When TaWIr6 (space group P-6m2) is calculated with HSE (remark: without LO-TO splitting), the ω_max(Γ) is 212 1/cm.
When Bi3S3SbTe3 (space group Pm) (uniaxial strain ∥ [010]: -0.8%) is calculated with r²SCAN+D3(BJ) (remark: without LO-TO splitting), the ω_max(Γ) is 236 1/cm.
When As2B2GaN (space group P3m1) (external pressure of 1.5 GPa) is calculated with GGA-PBEsol (remark: without LO-TO splitting), the ω_max(Γ) is 917 1/cm.
We ran r²SCAN on HfInNb3Pd (space group P1) (remark: without LO-TO splitting) and found that its ω_max(Γ) is 228 1/cm.